Q: What does rVV10 give for BN (Fmm2) (sheared by +6.75% between the [001] and [100] axes)?
A: The lowest Γ-point phonon frequency excluding acoustic modes (imaginary reported as negative) is 747.0 cm-1.

Task: estimate the HSE result for GeSbS3 (R3m).
Answer: calculated bandgap 0.00 eV

Task: estimate the rVV10 result for V3TaS4Se4 (P3m1).
Answer: mean atomic volume 20.0 Å3/atom

Q: What does CAM-B3LYP give for Al3GaInN5 (R3m) (under biaxial strain of +3% in the (0001) plane) (remark: doubtful: the k-mesh, or the interpolation on it, may be too coarse)?
A: The calculated direct band gap is 6.258 eV.

Q: What does PET-OMat-S (machine-learned potential) give for IrAsSe (P213)?
A: The formation energy per atom is -0.50 eV atom⁻¹.

Task: estimate the r²SCAN result for Mg4Na2Cs2SbAs3 (I4mm) (under biaxial strain of -1.2% in the (001) plane).
Answer: E(ε) − E(0) 1.658 meV atom⁻¹ and average in-plane normal stress (+ tensile, − compressive) -0.735 GPa

Task: estimate the r2SCAN+D3(BJ) result for CdAgI3 (C2/m).
Answer: formation energy per atom -0.73 eV atom⁻¹

Q: What does HSEsol give for Hg3Mg2STe4 (R3m)?
A: The calculated bandgap is 0.23 eV.

Task: estimate the r2SCAN+D3(BJ)-ATM result for NbCa2N3 (C2/c).
Answer: conduction-band effective mass 0.53 mₑ

Q: What does GGA-PBEsol give for Pb3ZrO8 (C222)?
A: The Debye characteristic temperature from elastic data is 242.1 K.

As measured, unstrained ZnO (wurtzite, P63mc) has a band gap of 3.2 eV.
Q: What does LDA give for B1 ZnO (-0.75% uniaxial strain parallel to [001])?
A: The calculated direct band gap is 2.263 eV.

Task: estimate the r2SCAN+rVV10 result for RuIrMn2Y2Ge4 (C222) (remark: doubtful: it includes the strain energy of another functional's geometry).
Answer: formation energy referenced to the I-4m2 phases of YMnRuGe2 and YMnIrGe2 -3.381 meV atom⁻¹

Q: What does GGA-PBEsol give for NiTaHfSi3 (Amm2) (remark: without LO-TO splitting)?
A: The highest optical phonon frequency at Γ is 395 cm-1.

Q: What does SevenNet-0 (machine-learned potential) give for Fe3V (Pm-3m)?
A: The bulk elastic modulus is 163 GPa.

Task: estimate the HSE result for In3YSb2Te6 (Cm).
Answer: calculated bandgap 0.90 eV

Q: What does mTASK give for Ba3SSe2 (P-3m1)?
A: The hole effective mass (harmonic mean over directions) is 0.706 mₑ.

Q: What does WC give for CoIn4 (I4/mmm)?
A: The formation energy per atom is 0.14 eV atom⁻¹.

Task: estimate the r²SCAN result for MoWSi2 (P2_1/m) (remark: doubtful).
Answer: resistivity ρ at 300 K 25.3 micro-ohm cm

Task: estimate the r²SCAN result for Al3Mo4 (P6/mmm).
Answer: mass per unit volume 7.421 g/cm^3, average nearest-neighbor distance ⟨dNN⟩ 2.552 Å, a 5.000 Å, lattice constant c 4.803 Å and mean distance between the Mo site and its first-shell neighbors 2.915 Å

Task: estimate the r²SCAN result for AlPdTi (P6_3/mmc).
Answer: mean atomic volume 15.2 Å3/atom

Task: estimate the WC result for ScMgNO (P4/mmm) (+2.4% uniaxial strain parallel to [001]).
Answer: E(ε) − E(0) 5.255 meV atom⁻¹ and uniaxial tensile stress (negative in compression) 6.196 GPa

Q: What does r2SCAN+D3(BJ) give for BiSbTe3 (P2/m)?
A: The lowest Γ-point phonon frequency excluding acoustic modes (imaginary reported as negative) is 34.95 cm-1.

Q: What does SCAN give for Cu2Ge (Fm-3m)?
A: The formation energy per atom is 0.09 eV atom⁻¹.

Task: estimate the GGA-PBEsol result for Ni2CoSc3 (P4/mmm).
Answer: bulk elastic modulus 121 GPa